Calculated properties

* gaseous Hf(SiCl3)(NMe2)3⁺, doublet, rearranged, cation of: tris(dimethylamido)(trichlorosilyl)hafnium: ωB97X-D3(BJ) distance between the hafnium and silicon atoms 2.670 Å, Hf-N distance (min.) 1.979 Å